V5Ru (Cmmm), +1.5% biaxial strain in the (100) plane by GGA-PBEsol => DOS near EF (about ±0.2 eV) 0.977 states/eV per atom, E(ε) − E(0) 5.038 meV per atom, mean in-plane normal stress in the tension-positive convention 3.983 GPa
rhombohedral Co2MnZn4 (R-3m, no. 166), cell parameters taken from MnCo2Al4 by r²SCAN => DOS near EF (about ±0.2 eV) 0.446 states/eV per atom, spin polarisation near the Fermi level -24.85 %, largest local spin magnetic moment μ_spin 3.595 μ_B
tetragonal Si3W2Zn (P4mm, no. 99) by SCAN => DOS near EF (about ±0.2 eV) 0.574 states/eV per atom
OsTlOCl4 (C2/m), +3% biaxial strain in the (100) plane, other dimensions held by rVV10 => DOS near EF (about ±0.2 eV) 0.661 states/eV per atom, E(ε) − E(0) 19.84 meV per atom, mean in-plane normal stress in the tension-positive convention 4.298 GPa
tetragonal Al2AuZr (P4/mmm, no. 123), cell parameters taken from ZrAuGa2 by LAK => DOS near EF (about ±0.2 eV) 0.389 states/eV per atom, Fermi-surface average of vF 6.377 10⁵ m/s
trigonal CrGa2S4 (P-3m1, no. 164), (0001) plane strained biaxially by +1.5%, remaining dimensions unchanged by rVV10 => DOS near EF (about ±0.2 eV) 0.557 states/eV per atom, spin polarisation near the Fermi level 52.23 %, largest local spin magnetic moment μ_spin 3.221 μ_B, E(ε) − E(0) 3.081 meV per atom, mean in-plane normal stress in the tension-positive convention 1.544 GPa
tetragonal GeMg2SiSr2 (P4mm, no. 99), -2.25% strain along [110], no Poisson relaxation by SCAN => DOS near EF (about ±0.2 eV) 0.053 states/eV per atom, E(ε) − E(0) 4.259 meV per atom, stress along the uniaxial loading direction (positive for tension) -2.370 GPa
monoclinic Ag2Al2Mg (C2/m, no. 12) by r2SCAN+rVV10 => DOS near EF (about ±0.2 eV) 0.244 states/eV per atom
trigonal Mo2SSe2Te (P3m1, no. 156), cell parameters taken from Sn2SSe2Te by rev-vdW-DF2 => DOS near EF (about ±0.2 eV) 0.688 states/eV per atom, spin polarisation near the Fermi level 38.76 %, largest local spin magnetic moment μ_spin 1.917 μ_B
cubic AlTi (Fd-3m, no. 227) by r2SCAN+SOC => DOS near EF (about ±0.2 eV) 0.897 states/eV per atom, largest local spin magnetic moment μ_spin 1.097 μ_B, maximum absolute local orbital moment 0.010 μ_B
trigonal Pt2SiZn2 (P-3m1, no. 164), cell parameters taken from Pt2Zn2Ge by HSE => DOS near EF (about ±0.2 eV) 0.281 states/eV per atom
211 MAX phase AlCZr2 by GGA-PBEsol => DOS near EF (about ±0.2 eV) 0.333 states/eV per atom